Simulation summary

vacancy-ordered double perovskite MoRb2Br6 / r2SCAN+U+rVV10 / net spin moment 0.2 μ_B/atom
monoclinic Ru2TlCsO8 in C2/m / DFT-r2SCAN / net spin moment 0.0 μ_B/atom
SrNi2(AsO4)2·2H2O in C2/m / r2SCAN+U / net spin moment 0.0 μ_B/atom
CoZn5 in P-62m / DFT-r2SCAN / net spin moment 0.0 μ_B/atom
monoclinic Cu4Ag3F12 in C2/m / r2SCAN+U / net spin moment 0.0 μ_B/atom
monoclinic Au2AgBa8 in C2/m / DFT-r2SCAN / net spin moment 0.0 μ_B/atom
tetragonal NiFe2B in I-4 / DFT-r2SCAN / net spin moment 1.4 μ_B/atom
rhombohedral Pd7Sr2 in R-3m / DFT-r2SCAN / net spin moment 0.0 μ_B/atom
hexagonal Fe12Ce2P7 in P-6 / DFT-r2SCAN / net spin moment 0.0 μ_B/atom
V4AlSn in Cmmm / DFT-r2SCAN / net spin moment 0.0 μ_B/atom
monoclinic NpCa2Na2O6 in C2/m / r2SCAN+U / net spin moment 0.1 μ_B/atom
MoMnIr2 in P4/mmm / DFT-r2SCAN / net spin moment 0.4 μ_B/atom